Calculated properties

According to HSEsol, cubic NaMg₂₆Se₂₆I [F4̄3m] has a net moment of 0.00 μB per atom.